With r2SCAN, we obtain for TaCr2AlC2 (space group P63/mmc, #194) a modulus of rigidity (G) of 113 GPa and a modulus of elasticity of 280 GPa.

Calculations on Sr2MgO2(SO4) (space group Pca21) with r2SCAN yield a net magnetization of 0.0 μB per atom.